First-principles data

Q: What does ωB97X-D3(BJ) give for gaseous Sn(MeCp)2⁺ (doublet, rearranged, cation of: bis(methylcyclopentadienyl)tin)?
A: The Hirshfeld charge on the Sn atom is 0.49 e and the Hirshfeld spin population on the Sn atom is 0.03.